Simulation summary

[PBEsol] ScZnAlO4 (R3m), under biaxial strain of -2% in the (0001) plane: volume = 10.5 Å³ per atom